DFT results

According to MACE-MPA-0+D3(BJ) (machine-learned potential), H2CdO2 (space group P-3m1) (-0.5% uniaxial strain along [0001]) has a total energy per atom referenced to zero strain of 0.040 meV atom⁻¹ and an applied uniaxial stress (σ > 0 for tension) of -0.265 GPa. At the PW91 level, Zn₄Mg₂SSe₅ (space group P3m1) (-0.8% biaxial strain in the (0001) plane) shows a total energy per atom referenced to zero strain of 1.162 meV atom⁻¹ and a direction-averaged in-plane stress σip (positive for tension) of -0.866 GPa. According to PET-MAD-S 1.6 (machine-learned potential), CuNiCoMo (space group I-4m2) (+1.5% shear strain between [110] and [001]) has a total energy per atom referenced to zero strain of 0.914 meV atom⁻¹ and a tangential stress of 1.711 GPa. According to revTPSS, stannic sulfide (space group Fd-3m) (-1% uniaxial strain along [110]) has a total energy per atom referenced to zero strain of 0.538 meV atom⁻¹ and an applied uniaxial stress (σ > 0 for tension) of -0.731 GPa. At the PET-OMat-S (machine-learned potential) level, ZnAl6SiN8 (space group Pm) (-0.75% biaxial strain in the (010) plane) shows a total energy per atom referenced to zero strain of 1.339 meV atom⁻¹ and a direction-averaged in-plane stress σip (positive for tension) of -2.784 GPa. At the DFT (LDA) level, ZnMg₂O₃ (space group P-3m1) (+1.6% uniaxial strain along [1-100]) shows a total energy per atom referenced to zero strain of 1.998 meV atom⁻¹ and an applied uniaxial stress (σ > 0 for tension) of 4.243 GPa. According to PET-OMat-S (machine-learned potential), V₂NbHfO₈ (space group C2/m) (+1.2% biaxial strain in the (100) plane) has a total energy per atom referenced to zero strain of 2.929 meV atom⁻¹ and a direction-averaged in-plane stress σip (positive for tension) of 3.341 GPa. According to PET-OMat-S (machine-learned potential), VHfN₂ (space group P-6m2) (+1.2% biaxial strain in the (0001) plane) has a total energy per atom referenced to zero strain of 4.353 meV atom⁻¹ and a direction-averaged in-plane stress σip (positive for tension) of 5.667 GPa. According to DFT (r2SCAN), GaCo₂LiO₄ (space group C2/m) (+2% biaxial strain in the (001) plane) has a total energy per atom referenced to zero strain of 6.190 meV atom⁻¹ and a direction-averaged in-plane stress σip (positive for tension) of 4.595 GPa. At the PET-OMat-S (machine-learned potential) level, NbTiSr₂O₆ (space group P4/mmm) (+0.8% biaxial strain in the (110) plane) shows a total energy per atom referenced to zero strain of 1.761 meV atom⁻¹ and a direction-averaged in-plane stress σip (positive for tension) of 2.689 GPa. At the CHGNet 0.3.0 (machine-learned potential) level, magnesium monoxide (space group Fm-3m) (-0.75% uniaxial strain along [110]) shows a total energy per atom referenced to zero strain of 0.333 meV atom⁻¹ and an applied uniaxial stress (σ > 0 for tension) of -1.475 GPa. According to PET-OMat-S (machine-learned potential), Ta4OsFe2Ir (space group R-3m) (-1.2% uniaxial strain along [0001]) has a total energy per atom referenced to zero strain of 1.634 meV atom⁻¹ and an applied uniaxial stress (σ > 0 for tension) of -2.786 GPa.